Within r2SCAN+rVV10, CsCoTiO₄ (P2₁/m) is found to have a density of 5.01 g/cm3, an energy relative to competing phases of 42 meV/atom and a cohesive energy Ec of 5.51 eV per atom. Within r2SCAN meta-GGA, rhombohedral ZnIn₂S₄ (R3m) is found to have an averaged hole mass from the r2SCAN meta-GGA of 0.83 mₑ, an electron DOS mass of 0.17 mₑ, an effective electron mass mn* in the direction of lowest mass of 0.16 mₑ, an effective electron mass mn* in the direction of largest mass of 0.19 mₑ, a CB to CB+1 separation ΔE at the CBM k-point of 1.55 eV and a valence-band DOS effective mass of 2.43 mₑ. Within r2SCAN meta-GGA, CsK2Sb (Fm-3m) is found to have a calculated Kane energy at the minimum direct band gap of 7.06 eV. Within r2SCAN+rVV10, SrAg₂I₄ (I422) is found to have a lowest optic-mode frequency ω_opt,min of 37 1/cm and a maximum vibrational wavenumber of 142 1/cm. NiCr2Se2S2 (C2/m) was studied in r2SCAN+rVV10, where its me* equals 2.08 mₑ. Rb₂MgGeS₄ (C2) was studied in r2SCAN+rVV10, where its density equals 2.88 g/cm3, its energy relative to competing phases equals 37 meV/atom and its cohesive energy Ec equals 3.71 eV per atom. Within r2SCAN+rVV10, Y₂C₂BrF (C2/m) is found to have a total magnetic moment per atom of 0.00 μB per atom. YbIn2Se4 (Cccm) was studied in r2SCAN+rVV10, where its density equals 6.38 g/cm3, its energy relative to competing phases equals 40 meV/atom and its cohesive energy Ec equals 3.72 eV per atom.